DFT results

1. an extra Cl atom in amorphous Ir45Ta55, in one cell, at the highest saddle of the easiest endless path, with nearby atoms Ir 2.27, Ta 2.31, Ta 2.34, Ta 2.40, Ta 2.49, Ta 2.90 Å away, without zero-point energy: RPBE on rescaled r2SCAN geometries (remark: not checked against measurements; a site's energy may be too low, if the glass itself settled; a most stable site has a host atom moved to another place, and a lower one may have been missed; for H in metallic glasses such barriers are mostly above the measured ones; a learned potential made the glass) activation energy of diffusion 2.51 eV
2. additional F atom in a-WN, avg. over cells, w/o ZPE: r²SCAN (remark: not checked against measurements; a cell of the glass isn't fully settled; the settled glass's own saddles weren't calculated, which makes the barrier unsure; a most stable site has a host atom moved to another place, and a lower one may have been missed; for H in metallic glasses such barriers are mostly above the measured ones; a learned potential made the glass) activation energy of diffusion 2.83 eV